Calculated properties

HSE06 hybrid DFT predicts that C on Si's site next to C on Si's site in beta-Si3N4 in P63/m (charge -1, spin 1/2, about C1 symmetry, nucleus: N with 1 C at 1.47 Å and 2 Si at 1.76 to 1.78 Å, 1.47 Å from the atom with the most spin) (remark: this charge is never the stable one) has a smallest-magnitude principal value of the ¹⁴N hyperfine tensor of 1.76 MHz, an intermediate-magnitude principal value of the ¹⁴N hyperfine tensor of -4.97 MHz, a principal ¹⁴N hyperfine coupling constant of largest magnitude of -5.25 MHz and a core spin-polarisation contribution to the ¹⁴N Fermi contact term of -1.19 MHz.
HSE06 hybrid DFT gives a titanium dopant on a gallium site (TiGa) in gallium nitride (charge 0, spin 1/2, about Cs symmetry, nucleus: N with 3 Ga at 1.93 to 1.94 Å and 1 Ti at 2.01 Å, 2.01 Å from the atom with the most spin, mean of 2 alike) a smallest-magnitude principal value of the ¹⁴N hyperfine tensor of -2.42 MHz, an intermediate-magnitude principal value of the ¹⁴N hyperfine tensor of -3.86 MHz, a principal ¹⁴N hyperfine coupling constant of largest magnitude of -4.38 MHz and a core spin-polarisation contribution to the ¹⁴N Fermi contact term of 0.38 MHz.